Calculated properties

crystal & space group & system & method & remark & result & observed \\
\hline
Sc$_2$F$_3$Br$_3$ & R3, No. 146 & two-dimensional crystal, 2 monolayers & LDA & - & computed bandgap energy 2.24 eV & - \\
Ta & Im-3m, No. 229 & (110) slab, 18.5 Å thick film & EAM (force field) & - & surface energy σ 1.76 J m-2 & Ta (bcc, Im-3m): mean surface energy = 2.8 J/m² \\
triclinic Mn$_4$Al$_{11}$ & - & substitutional Zn on the Al site (site 3 of 6), 1 of 22 replaced & PET-OMat-S+D3(BJ) (machine-learned potential) & - & substitution energy 0.55 eV & - \\
TiNbCo3Al3 & R-3m & Ni substituting for Co, 1 in 12 & PBEsol & doubtful & cell spin magnetic moment 1.118 μ_B & - \\